{"compound": "Co4V2Si3Ge", "space_group": "Amm2", "method": "PBEsol", "remark": "doubtful", "E_f [eV/atom]": -0.31}
{"compound": "Mg2HfTiIr2Zn2", "space_group": "P-4m2", "method": "SOGGA", "E_f [eV/atom]": -0.43}
{"compound": "PuTe", "space_group": "Pm-3m", "method": "PBEsol", "E_f [eV/atom]": -1.17}
{"compound": "MgZn3Te4", "space_group": "P3m1", "method": "PET-OMat-S (machine-learned potential)", "E_f [eV/atom]": -0.57}
{"compound": "Pt3AuSb8", "space_group": "R-3", "method": "BEEF-vdW", "remark": "doubtful: it includes the strain energy of another functional's geometry", "E_f [eV/atom]": -0.30}
{"compound": "BiTaSe4", "space_group": "C2/m", "method": "rev-vdW-DF2", "E_f [eV/atom]": -0.50}
{"compound": "Fe2Co", "space_group": "Cmcm", "method": "HSE06", "remark": "doubtful: it includes the strain energy of another functional's geometry", "E_f [eV/atom]": -0.20}
{"compound": "La2Li3AlPb4", "space_group": "P-4m2", "method": "r²SCAN", "E_f [eV/atom]": -0.57}
{"compound": "AuAlS2", "space_group": "P42/m", "method": "r²SCAN", "E_f [eV/atom]": -0.80}
{"compound": "Zr4Se5S3", "space_group": "Pm", "method": "rev-vdW-DF2", "remark": "doubtful: it includes the strain energy of another functional's geometry", "E_f [eV/atom]": -1.48}
{"compound": "InBPAs", "space_group": "R3m", "method": "PET-OMAD-S (machine-learned potential)", "E_f [eV/atom]": 0.03}
{"compound": "Ag2CdSiSSe3", "space_group": "Cm", "method": "GAM", "E_f [eV/atom]": -0.34}
{"compound": "BiVF6", "space_group": "R-3", "method": "PBEsol", "E_f [eV/atom]": -2.64}
{"compound": "RbVS2", "space_group": "R-3m", "method": "WC", "remark": "doubtful: it includes the strain energy of another functional's geometry", "E_f [eV/atom]": -1.03}
{"compound": "YRuH6", "space_group": "C2/m", "method": "r²SCAN", "E_f [eV/atom]": -0.21}
{"compound": "Cr3Pt7", "space_group": "C2/m", "method": "SevenNet-0 (machine-learned potential)", "E_f [eV/atom]": -0.26}